crystal  symmetry  case  method  remark  energy of substitution [eV]
benitoite-type BaSi4O9  -  Re replacing Si (Re_Si) (4-fold site), 1 in 8  SevenNet-0 (machine-learned potential)  -  6.17
Hg3Zn2Te5  C2, monoclinic  Cd replacing Hg (Cd_Hg) (site 2 of 2), 1 in 9  PBEsol  -  -0.46
Cd6S5Se  P2/m, monoclinic  P replacing Se (P_Se), 1 in 4  r²SCAN  -  2.23
V2HfTa2C5  R3m, rhombohedral  N replacing C (N_C) (next to 3 Hf and 3 Ta), 1 in 20  OFR2  doubtful: it includes the strain energy of another functional's geometry  -1.42
orthorhombic perovskite LaGaO3  -  Sc replacing La (Sc_La), 1 in 8  GAM  doubtful: it includes the strain energy of another functional's geometry  1.17
Li8N2Te  I4_1md, tetragonal  Se replacing N (Se_N), 1 in 8  MS-PBEl  doubtful: it includes the strain energy of another functional's geometry  -0.31
La3In4Ge  I4/mcm, tetragonal  Tl replacing In (Tl_In), 1 in 16  optB88-vdW  doubtful: it includes the strain energy of another functional's geometry  0.24
TiNb10  C2/m, monoclinic  Ta replacing Nb (Ta_Nb) (site 1 of 5), 1 in 30  HSE06  doubtful: it includes the strain energy of another functional's geometry  -0.02